Calculated properties

[ωB97X-D3(BJ)] gaseous C2H4, name: ethylene: Hirshfeld partial charge of each CH2 moiety = 0.00 e